{"formula": "BaAuBiSe3", "sg": "P21/m", "case": "(010) slab, slab thickness = 4.2 Å", "xc": "r²SCAN", "remark": "doubtful: it includes the strain energy of another functional's geometry", "specific surface energy [J m⁻²]": 0.4}